TaMn4Al3 [P4/mmm], (110) surface, 10.6 Å film by SOGGA -> net spin moment 1.06 μ_B/atom
FeCoNi₃Pt₃ [C2/m, no. 12] by DFT (PBEsol) -> net spin moment 1.00 μ_B/atom
(112̄0)-oriented CrZrCN surface [R3m, no. 160], 4.7 Å film by DFT-LDA (remark: not the ground state) -> net spin moment 0.19 μ_B/atom
(001)-oriented cubic V₄GaSe₈ surface, 15.1 Å film by HSE06 hybrid DFT -> net spin moment 0.54 μ_B/atom
(112̄0)-oriented PtNiO₂ surface [R3̄m, no. 166], 7.1 Å film by DFT (PBEsol) (remark: not the ground state) -> net spin moment 0.21 μ_B/atom
Mn2ZrWO8 [Cmmm], (010) surface, 10.5 Å film by HSE06 hybrid DFT (remark: not the ground state) -> net spin moment 0.67 μ_B/atom
Na₂Fe₂OSe₂ [I4/mmm, no. 139] by r2SCAN meta-GGA -> net spin moment 1.14 μ_B/atom
(112̄0)-oriented InMnGaF₆ surface [P312, no. 149], 8.1 Å film by r2SCAN meta-GGA -> net spin moment 0.56 μ_B/atom
MgSc₂Co [P4/mmm, no. 123] by HSE06 hybrid DFT -> net spin moment 0.27 μ_B/atom
(101̄0)-oriented RuCoCu surface [P3̄m1, no. 164], 4.5 Å film by DFT (PBEsol) -> net spin moment 0.46 μ_B/atom
(110)-oriented NbMnFeAl surface [F4̄3m, no. 216], 8.3 Å film by TASK -> net spin moment 1.10 μ_B/atom
Co₇Cu₂Ag [Amm2, no. 38] by DFT (PBEsol) -> net spin moment 1.11 μ_B/atom